When Bi6TeO12 (space group R-3, No. 148) is calculated with MACE-MPA-0 (machine-learned potential), the G_VRH is 26.19 GPa, the Hill-averaged Young's modulus is 71.34 GPa, the C11 is 107.0 GPa, the C12 is 62.74 GPa, the C13 is 67.67 GPa and the C33 is 194.2 GPa.

When Hf2RuSi2 (space group C2/m) is calculated with PET-OMAD-S (machine-learned potential), the G_VRH is 91.61 GPa, the Hill-averaged Young's modulus is 232.1 GPa, the Poisson's ratio νH in the Hill approximation is 0.267, the vL (polycrystal) is 5.225 km/s, the isotropic aggregate VS is 2.947 km/s and the Debye characteristic temperature from elastic data is 385.8 K.

When ZnCuRh2Sc4 (space group R-3m, No. 166) is calculated with MACE-MPA-0 (machine-learned potential), the G_VRH is 37.55 GPa, the Hill-averaged Young's modulus is 99.87 GPa, the C11 is 148.4 GPa, the C12 is 73.21 GPa, the C13 is 71.88 GPa and the C33 is 149.3 GPa.

When ordered Mg0.5Cd0.5S (space group Cm, No. 8) is calculated with MACE-MPA-0+D3(BJ) (machine-learned potential), the G_VRH is 16.00 GPa, the Hill-averaged Young's modulus is 44.02 GPa, the Poisson's ratio νH in the Hill approximation is 0.376, the vL (polycrystal) is 4.784 km/s, the isotropic aggregate VS is 2.135 km/s and the Debye characteristic temperature from elastic data is 249.5 K.

When Hf3Y3La (space group Amm2, No. 38) is calculated with PET-OMAD-S (machine-learned potential), the G_VRH is 20.12 GPa, the Hill-averaged Young's modulus is 52.84 GPa, the maximum phonon frequency at Γ (simulation cell) is 158.9 cm-1, the excess enthalpy over a mechanical mixture of I4/mmm Y4Hf3 and I4/mmm La4Hf3 is 37.19 meV/atom, the Poisson's ratio νH in the Hill approximation is 0.313 and the vL (polycrystal) is 2.978 km/s.

When Zn6S2Te3Se (space group P1, No. 1) is calculated with PET-MAD-S 1.6 (machine-learned potential), the G_VRH is 27.88 GPa, the Hill-averaged Young's modulus is 71.79 GPa, the maximum phonon frequency at Γ (simulation cell) is 297.4 cm-1, the excess enthalpy over a mechanical mixture of Cc Zn3SSe2 and Cc Zn3STe2 is 7.545 meV/atom, the Poisson's ratio νH in the Hill approximation is 0.287 and the vL (polycrystal) is 4.226 km/s.

We ran PET-OMat-S (machine-learned potential) on FeW3 (space group Fm-3m) and found that its G_VRH is 80.74 GPa, its Hill-averaged Young's modulus is 217.9 GPa, its C11 is 305.7 GPa, its C12 is 208.9 GPa, its C44 is 113.8 GPa and its Poisson's ratio νH in the Hill approximation is 0.349.

We ran PET-OMat-S (machine-learned potential) on YInSe2 (space group R3m) and found that its G_VRH is 18.10 GPa, its Hill-averaged Young's modulus is 46.50 GPa, its Poisson's ratio νH in the Hill approximation is 0.284, its vL (polycrystal) is 3.413 km/s, its isotropic aggregate VS is 1.873 km/s and its Debye characteristic temperature from elastic data is 202.1 K.

We ran PET-OMat-S (machine-learned potential) on ZnRhRuTi (space group F-43m, No. 216) and found that its G_VRH is 67.34 GPa, its Hill-averaged Young's modulus is 180.1 GPa, its C11 is 243.0 GPa, its C12 is 155.2 GPa, its C44 is 89.67 GPa and its Poisson's ratio νH in the Hill approximation is 0.337.

When YLa2Sb2 (space group P4/mbm, No. 127) is calculated with PET-OMat-S (machine-learned potential), the G_VRH is 33.16 GPa, the Hill-averaged Young's modulus is 82.31 GPa, the C11 is 88.19 GPa, the C12 is 32.44 GPa, the C13 is 36.22 GPa and the C33 is 90.63 GPa.

We ran PET-OMat-S (machine-learned potential) on Ni4Fe3Mn3 (space group P4/mmm, No. 123) and found that its G_VRH is 84.77 GPa, its Hill-averaged Young's modulus is 201.4 GPa, its C11 is 247.3 GPa, its C12 is -30.67 GPa, its C13 is 87.81 GPa and its C33 is 203.7 GPa.

When CuCaSrN (space group Cmcm, No. 63) is calculated with DFT (r2SCAN), the G_VRH is 29.69 GPa, the Hill-averaged Young's modulus is 73.89 GPa, the Poisson's ratio νH in the Hill approximation is 0.244, the vL (polycrystal) is 4.692 km/s, the isotropic aggregate VS is 2.729 km/s and the Debye characteristic temperature from elastic data is 324.8 K.

When Mg8Hg4Te7SSe4 (space group P3m1, No. 156) is calculated with MACE-MPA-0 (machine-learned potential), the G_VRH is 13.96 GPa, the Hill-averaged Young's modulus is 37.08 GPa, the C11 is 59.79 GPa, the C12 is 28.52 GPa, the C13 is 21.92 GPa and the C33 is 59.17 GPa.

When BaSrRu2Te2O12 (space group C2) is calculated with DFT (PBEsol), the G_VRH is 39.97 GPa, the Hill-averaged Young's modulus is 105.4 GPa, the maximum phonon frequency at Γ (simulation cell) is 663.8 cm-1, the maximum atom-resolved spin moment is 1.214 Bohr magnetons, the excess enthalpy over a mechanical mixture of P312 SrRuTeO6 and P312 BaRuTeO6 is 6.752 meV/atom and the Poisson's ratio νH in the Hill approximation is 0.318.

When TaHf3SiGe (space group Aem2, No. 39) is calculated with PET-MAD-S 1.6 (machine-learned potential), the G_VRH is 91.49 GPa, the Hill-averaged Young's modulus is 225.2 GPa, the Poisson's ratio νH in the Hill approximation is 0.231, the vL (polycrystal) is 4.572 km/s, the isotropic aggregate VS is 2.705 km/s and the Debye characteristic temperature from elastic data is 339.9 K.

We ran MACE-MPA-0 (machine-learned potential) on Zr2HfN3 (space group P2_1/m, No. 11) and found that its G_VRH is 130.1 GPa, its Hill-averaged Young's modulus is 333.9 GPa, its Poisson's ratio νH in the Hill approximation is 0.284, its vL (polycrystal) is 6.821 km/s, its isotropic aggregate VS is 3.748 km/s and its Debye characteristic temperature from elastic data is 542.6 K.

We ran MACE-MPA-0 (machine-learned potential) on Ni5Mo (space group F-43m, No. 216) and found that its G_VRH is 110.5 GPa, its Hill-averaged Young's modulus is 287.9 GPa, its C11 is 370.0 GPa, its C12 is 181.2 GPa, its C44 is 122.7 GPa and its Poisson's ratio νH in the Hill approximation is 0.303.

When Ru7MnTa4Hf4 (space group P-43m, No. 215) is calculated with SevenNet-l3i5 (machine-learned potential), the G_VRH is 38.93 GPa, the Hill-averaged Young's modulus is 110.4 GPa, the maximum phonon frequency at Γ (simulation cell) is 183.3 cm-1, the excess enthalpy over a mechanical mixture of Fm-3m HfTaMn2 and Fm-3m HfTaRu2 is -40.04 meV/atom, the Poisson's ratio νH in the Hill approximation is 0.418 and the vL (polycrystal) is 4.447 km/s.

We ran DFT (PBEsol) on CaZrAs2O8 (space group C2/m) and found that its G_VRH is 36.12 GPa, its Hill-averaged Young's modulus is 89.09 GPa, its maximum phonon frequency at Γ (simulation cell) is 924.9 cm-1, its Poisson's ratio νH in the Hill approximation is 0.233, its vL (polycrystal) is 5.109 km/s and its isotropic aggregate VS is 3.013 km/s.

When CoIrSrSi2 (space group I-4m2, No. 119) is calculated with SevenNet-0 (machine-learned potential), the G_VRH is 36.14 GPa, the Hill-averaged Young's modulus is 95.23 GPa, the C11 is 159.3 GPa, the C12 is 71.55 GPa, the C13 is 64.12 GPa and the C33 is 95.22 GPa.

We ran Stillinger-Weber (force field) on ordered Hg0.25Zn0.75Se (space group Pmn2_1, No. 31) and found that its G_VRH is 25.20 GPa, its Hill-averaged Young's modulus is 66.57 GPa and its Poisson's ratio νH in the Hill approximation is 0.321.

We ran DFT (PBEsol) on Sr3Cd2P4 (space group C2/m) and found that its G_VRH is 33.34 GPa, its Hill-averaged Young's modulus is 83.16 GPa, its Poisson's ratio νH in the Hill approximation is 0.247, its vL (polycrystal) is 4.586 km/s, its isotropic aggregate VS is 2.658 km/s and its Debye characteristic temperature from elastic data is 304.9 K.

We ran DFT (r2SCAN) on AcBaO2I (space group I4mm, No. 107) and found that its G_VRH is 18.51 GPa, its Hill-averaged Young's modulus is 47.20 GPa, its C11 is 86.63 GPa, its C12 is 26.90 GPa, its C13 is 18.25 GPa and its C33 is 39.78 GPa.

We ran MACE-MPA-0 (machine-learned potential) on Pd3V5Ti (space group Fmm2, No. 42) (remark: doubtful: it relaxed to a cell whose proportions differ from the given one's by over 8%) and found that its G_VRH is 42.07 GPa, its Hill-averaged Young's modulus is 115.2 GPa, its maximum phonon frequency at Γ (simulation cell) is 264.9 cm-1, its excess enthalpy over a mechanical mixture of I4/mmm Ti2Pd and I4/mmm V2Pd is 17.22 meV/atom, its Poisson's ratio νH in the Hill approximation is 0.369 and its vL (polycrystal) is 5.058 km/s.

We ran PET-OMat-S (machine-learned potential) on ordered Mg0.375Cd0.125Hg0.5Se (space group C2, No. 5) (remark: doubtful: it relaxed to a cell whose proportions differ from the given one's by over 8%) and found that its G_VRH is 7.85 GPa, its Hill-averaged Young's modulus is 19.56 GPa, its maximum phonon frequency at Γ (simulation cell) is 298.2 cm-1, its Poisson's ratio νH in the Hill approximation is 0.246, its vL (polycrystal) is 1.983 km/s and its isotropic aggregate VS is 1.151 km/s.

We ran DFT (PBEsol) on In2AgPTe2 (space group I-4m2, No. 119) (remark: doubtful: it relaxed to a cell whose proportions differ from the given one's by over 8%) and found that its G_VRH is 17.71 GPa, its Hill-averaged Young's modulus is 47.60 GPa, its Poisson's ratio νH in the Hill approximation is 0.344, its vL (polycrystal) is 3.613 km/s, its isotropic aggregate VS is 1.763 km/s and its Debye characteristic temperature from elastic data is 189.1 K.

We ran SevenNet-l3i5 (machine-learned potential) on ZnCo3 (space group R-3m, No. 166) and found that its G_VRH is 58.26 GPa, its Hill-averaged Young's modulus is 157.0 GPa, its C11 is 294.1 GPa, its C12 is 169.3 GPa, its C13 is 89.04 GPa and its C33 is 274.6 GPa.

We ran PET-MAD-S 1.6 (machine-learned potential) on MoMgBa2O6 (space group Fm-3m, No. 225) and found that its G_VRH is 81.48 GPa, its Hill-averaged Young's modulus is 201.8 GPa, its C11 is 214.7 GPa, its C12 is 85.28 GPa, its C44 is 95.06 GPa and its Poisson's ratio νH in the Hill approximation is 0.238.

When Mg6Sn2O (space group P-3m1) is calculated with SevenNet-l3i5 (machine-learned potential), the G_VRH is 17.21 GPa, the Hill-averaged Young's modulus is 47.46 GPa, the C11 is 87.95 GPa, the C12 is 52.49 GPa, the C13 is 55.59 GPa and the C33 is 82.74 GPa.

When Cu2BSe3 (space group Cmc2_1, No. 36) is calculated with PET-OMAD-S (machine-learned potential), the G_VRH is 24.32 GPa, the Hill-averaged Young's modulus is 66.66 GPa, the Poisson's ratio νH in the Hill approximation is 0.370, the vL (polycrystal) is 4.474 km/s, the isotropic aggregate VS is 2.030 km/s and the Debye characteristic temperature from elastic data is 262.1 K.

When Pd3Pt4Fe2 (space group C2/m, No. 12) is calculated with SevenNet-0 (machine-learned potential), the G_VRH is 49.93 GPa, the Hill-averaged Young's modulus is 137.4 GPa, the Poisson's ratio νH in the Hill approximation is 0.376, the vL (polycrystal) is 4.067 km/s, the isotropic aggregate VS is 1.814 km/s and the Debye characteristic temperature from elastic data is 248.6 K.

When Au12MoCr2 (space group I4/m, No. 87) is calculated with PET-OMat-S (machine-learned potential), the G_VRH is 34.96 GPa, the Hill-averaged Young's modulus is 94.00 GPa, the C11 is 134.0 GPa, the C12 is 66.90 GPa, the C13 is 93.32 GPa and the C33 is 141.8 GPa.